First-principles data

AlMn$_{4}$Zn$_{3}$ [Im-3m] by DFT (LDA) (remark: doubtful: it includes the strain energy of another functional's geometry) → enthalpy of mixing ΔH$_{mix}$ from the Pm-3m end members MnAl and MnZn 8.273 meV atom⁻¹
In$_{2}$Sc$_{9}$Zr [P4/mmm], Y$_{\mathrm{Sc}}$ defect (site 1 of 4), substitution level 1/18 by MS-PBEl (remark: doubtful: it includes the strain energy of another functional's geometry) → energy of substitution 0.28 eV
BaP$_{2}$Pt$_{2}$Y [P-3m1], (11-20) slab, 4.1 Å thick film by r²SCAN+D3(BJ)-ATM+SOC (remark: doubtful) → mean density of states in a window of roughly ±0.2 eV centred on E$_{F}$ 0.419 states/eV per atom
CaH2F4 [Fddd], neutral F vacancy, 28-atom cell by DFT (LDA) → calculated energy separation between the highest filled and lowest empty states 1.992 eV
IrMn$_{3}$ [Pm-3m], neutral C$_{\mathrm{i}}$ defect, 32-atom supercell, Mn-rich conditions by mBEEF (remark: doubtful: it includes the strain energy of another functional's geometry) → formation enthalpy 0.41 eV
HgMg$_{2}$S$_{8}$Zn$_{5}$ [P3m1], P$_{\mathrm{S}}$ defect (site 3 of 8), substitution level 1/24 by rMS-RPBEl (remark: doubtful) → total spin magnetic moment of the cell 0.215 μ_B, maximum spin magnetic moment on a single atom 0.046 μ_B
Al$_{5}$As$_{6}$In [C2], Cd$_{\mathrm{In}}$ defect, substitution level 1/4 by TASK → calculated largest E$_{g}$ near the Fermi energy 2.353 eV, calculated energy separation between the highest filled and lowest empty states 0.000 eV
IrTiZn$_{2}$ [F-43m], (110) slab, 12.9 Å thick film by r²SCAN+SOC (remark: doubtful: the cells may differ in a second way, such as a distortion that only some of them made, so their differences needn't come from the stated change) → E$_{vac}$ − E$_{F}$ 4.40 eV
MoS$_{8}$Ta$_{2}$V [Pmm2], neutral v$_{\mathrm{S}}$ defect (next to 1 Mo and 2 Ta), simulation box of 24 atoms by r²SCAN+D3(BJ) → avg. 1NN radial relaxation around the defect (+ outward, − inward) 0.039 Å, maximum host-atom displacement Δr$_{max}$ 0.110 Å
Sr6N2BiSb [Fm-3m] by DFT (LDA) (remark: doubtful: it includes the strain energy of another functional's geometry) → enthalpy of mixing ΔH$_{mix}$ from the Pm-3m end members Sr$_{3}$NBi and Sr$_{3}$NSb 0.606 meV atom⁻¹
GaMgZn [P-6m2], (11-20) slab, 13.0 Å thick film by r²SCAN+D3(BJ) → mean density of states in a window of roughly ±0.2 eV centred on E$_{F}$ 0.361 states/eV per atom
Al$_{2}$N$_{5}$Sc$_{2}$Y [C2/m] by DFT-r2SCAN → hole effective mass (harmonic mean over directions) 0.478 m₀
Al$_{3}$Co$_{2}$ [I4/mmm] by PET-OMat-S (machine-learned potential) → B$_{0}$ 145 GPa
P$_{6}$Pt$_{4}$Sr [C2/c] by optB88-vdW (remark: doubtful: it includes the strain energy of another functional's geometry) → ΔE$_{f}$ -0.81 eV/atom
MoO$_{3}$-II [P2$_{1}$/m], Ge$_{\mathrm{Mo}}$ defect, substitution level 1/8 by r²SCAN+rVV10 → unit-cell edge length a 3.858 Å, lattice parameter b 3.683 Å, lattice parameter c 7.073 Å, average nearest-neighbor distance at the 4-coordinate dopant site 1.866 Å, lattice volume change on a per-atom basis -0.893 %
Al$_{4}$SiSr$_{2}$Zn$_{3}$ [P-4m2], neutral Si$_{\mathrm{i}}$ defect, vs. pure elements, 30 atoms/cell by DFT-r2SCAN → formation enthalpy 2.85 eV
Hg$_{3}$STe$_{2}$ [Imm2], (010) slab, 20.1 Å thick film by DFT (LDA) (remark: doubtful: the k-points may have missed a band edge, or a crossing of bands) → ionization potential 5.20 eV
CdPb$_{5}$S$_{6}$ [C2/m], (010) slab, 12.3 Å thick film by DFT-r2SCAN → EA 3.15 eV
Ni$_{2}$Se$_{3}$Te, neutral V$_{\mathrm{Ni}}$ defect (next to 4 Se and 2 Te) in a sheet, simulation box of 36 atoms by DFT-r2SCAN → E$_{vac}$ − E$_{F}$ 4.94 eV
In$_{4}$MgSe$_{8}$Sn [R3m] by rev-vdW-DF2 → mean density of states in a window of roughly ±0.4 eV centred on E$_{F}$ 0.226 states/eV per atom
Y3PtAl3Si2 [P-62m] by DFT-PBEsol → ΔE$_{f}$ -0.93 eV/atom
In$_{2}$RuZr$_{6}$ [P-62m] by DFT-HSE06 → B$_{0}$ 104 GPa
AgAuMgY [F-43m] by DFT-PBEsol → mean atomic volume 20.2 Å³ per atom
Br$_{2}$OV [Immm], nanosheet, 1-layer slab by HISS → maximum spin magnetic moment on a single atom 0.901 μ_B